Q: What does one-shot HSE06 on r²SCAN+rVV10 orbitals and geometries give for a free-standing (100) film of 12 cation layers cut from tetragonal (P42/nmc) Hf0.5Zr0.5O2 (indexed on a 3.6 × 3.6 × 5.2 Å cell, Hf and Zr in alternate planes, bare) (remark: this method missed its lab check; it may have no barrier to the lower form; only metastable; the k-mesh can miss a band edge)?
A: The depth of the bulk valence band maximum below the higher of the two surface vacuum levels is 7.75 eV and the depth of the bulk valence band maximum below the lower of the two surface vacuum levels is 6.91 eV.